DFT results

[GGA-PBEsol] Al₃Mo₂V₂ [R-3m, no. 166], (0001)-oriented surface, film 6.1 angstroms in thickness: D(E) averaged from about 0.2 eV below to about 0.2 eV above E_F = 0.990 states/eV per atom
[vdW-DF2] Sn₂HfBa₃O₉ [P-3m1, no. 164], point defect In(Sn), sublattice concentration 1/6 (remark: doubtful): net spin magnetic moment per cell = 0.975 μ_B